Computed values

- low-cristobalite SiO2(101) (single-silanol coverage: 4.9 nm⁻²), band of the Si-O stretch of OH bonded to Si (mixed with the motion of the slab's own bonds; the higher in wavenumber of 2 such; 2 modes per cell) at the reacting site after the step O-SiMe3* + HfCl4 → O-HfCl3* + SiMe3Cl (earlier: SiMe3(NMe2) binds at O-H and loses NMe2 as HNMe2), 1.6 nm² supercell: rev-vdW-DF2 (remark: the product may have lower forms) mean length of the stretching bonds 1.629 Å